Simulation summary

When La<sub>2</sub>Rh<sub>2</sub>Sn (P4/mbm) is calculated with r2SCAN, from the optical spectrum, the plasma energy of the free electrons is 3.47 eV.
We ran r2SCAN, from the optical spectrum on Th<sub>2</sub>Ru<sub>2</sub>Pb (Cmmm) and found that its plasma energy of the free electrons is 3.92 eV.
We ran r2SCAN+D4, from the optical spectrum on Y<sub>4</sub>BiTe<sub>3</sub> (I4/mmm) and found that its plasma energy of the free electrons is 4.74 eV.
When HfTi<sub>5</sub>C<sub>4</sub> (C2/m) is calculated with r2SCAN, from the optical spectrum, the plasma energy of the free electrons is 2.22 eV.
We ran r2SCAN, from the optical spectrum on MnBe2 (P63/mmc) and found that its plasma energy of the free electrons is 1.79 eV.
We ran r2SCAN, from the optical spectrum on Pd<sub>32</sub>Ga<sub>3</sub>Te<sub>9</sub> (R3) and found that its plasma energy of the free electrons is 1.37 eV.
When Sc<sub>3</sub>Te<sub>2</sub>Se (C2/m) is calculated with r2SCAN, from the optical spectrum, the plasma energy of the free electrons is 1.86 eV.
We ran r2SCAN, from the optical spectrum on Y4C5 (Pbam) and found that its plasma energy of the free electrons is 3.30 eV.
When YCuSn<sub>2</sub> (P4/nmm) is calculated with r2SCAN, from the optical spectrum, the plasma energy of the free electrons is 4.94 eV.
We ran r2SCAN, from the optical spectrum on full-Heusler Rh<sub>2</sub>MnSn and found that its plasma energy of the free electrons is 4.85 eV.
We ran r2SCAN, from the optical spectrum on Sc6S5 (C2/m) and found that its plasma energy of the free electrons is 2.43 eV.
We ran r2SCAN, from the optical spectrum on Nb2WMo (Fm-3m) and found that its plasma energy of the free electrons is 8.17 eV.
We ran r2SCAN, from the optical spectrum on Th3In (Pm-3m) and found that its plasma energy of the free electrons is 4.31 eV.
When SrCu<sub>9</sub>Zn<sub>2</sub> (I4<sub>1</sub>/amd) is calculated with r2SCAN, from the optical spectrum, the plasma energy of the free electrons is 4.56 eV.
We ran r2SCAN, from the optical spectrum on Sc<sub>4</sub>BiS<sub>2</sub> (Cmcm) and found that its plasma energy of the free electrons is 2.10 eV.
When Y3S4 (R3m) is calculated with r2SCAN, from the optical spectrum, the plasma energy of the free electrons is 2.69 eV.
When Sr<sub>3</sub>Pd<sub>2</sub>P<sub>3</sub> (Cmcm) is calculated with r2SCAN, from the optical spectrum, the plasma energy of the free electrons is 2.45 eV.
We ran r2SCAN, from the optical spectrum on Nb<sub>2</sub>BC (Cmcm) and found that its plasma energy of the free electrons is 4.80 eV.
We ran r2SCAN, from the optical spectrum on Zr<sub>3</sub>N (R-3c) and found that its plasma energy of the free electrons is 3.06 eV.
We ran r2SCAN, from the optical spectrum on YIn<sub>2</sub>Sn (P4/mmm) and found that its plasma energy of the free electrons is 6.77 eV.
When LaTlSn2 (P4/mmm) is calculated with r2SCAN+rVV10, from the optical spectrum, the plasma energy of the free electrons is 5.41 eV.
We ran r2SCAN, from the optical spectrum on parkerite-type Ni<sub>3</sub>Bi<sub>2</sub>S<sub>2</sub> and found that its plasma energy of the free electrons is 3.82 eV.
When ScZrNi<sub>2</sub>Sn<sub>2</sub> (R3m) is calculated with r2SCAN, from the optical spectrum, the plasma energy of the free electrons is 2.57 eV.
We ran r2SCAN, from the optical spectrum on Sc<sub>3</sub>CoSi<sub>3</sub> (C2/m) and found that its plasma energy of the free electrons is 1.84 eV.
When Mg<sub>2</sub>Pd<sub>3</sub>Sb (P-3m1) is calculated with r2SCAN, from the optical spectrum, the plasma energy of the free electrons is 5.90 eV.
We ran r2SCAN, from the optical spectrum on Sc<sub>4</sub>GeSe<sub>3</sub> (C2/m) and found that its plasma energy of the free electrons is 4.22 eV.
We ran r2SCAN+rVV10, from the optical spectrum on Ta2Si (Pnma) and found that its plasma energy of the free electrons is 3.55 eV.
When L12 Ni<sub>3</sub>Pt (Pm-3m) is calculated with r2SCAN, from the optical spectrum, the plasma energy of the free electrons is 7.00 eV.
We ran r2SCAN, from the optical spectrum on TiTaMo (C2/m) and found that its plasma energy of the free electrons is 4.14 eV.
When Ba<sub>3</sub>Ru<sub>2</sub>O<sub>9</sub> (R-3c) is calculated with r2SCAN, from the optical spectrum, the plasma energy of the free electrons is 0.93 eV.
When cubic zirconium carbide is calculated with r2SCAN, from the optical spectrum, the plasma energy of the free electrons is 3.25 eV.
When YCI (C2/m) is calculated with r2SCAN, from the optical spectrum, the plasma energy of the free electrons is 2.92 eV.